Calculated properties

Fe2O3 (diiron trioxide) (R-3c, No. 167), P-for-O substitution (P_O), 1 in 24 by DFT-PBEsol => electronic density of states near the Fermi level (within about 0.4 eV) 0.761 states/eV per atom, spin polarisation near the Fermi level -68.40 %, maximum spin magnetic moment on a single atom 1.295 μ_B
FeRh5Ga4 (110) (P4/mmm, No. 123), 8.4 Å film by BEEF-vdW => calculated band gap 0.00 eV